Calculated properties

Compound & Space group & Case & Theory & ΔE$_{f}$ [eV] \\
\hline
CrPd$_{14}$Te & P4/mmm, #123 & neutral Te on the Pd site (site 3 of 5), supercell size: 32 atoms, reference: pure elements & PBEsol & -1.2 \\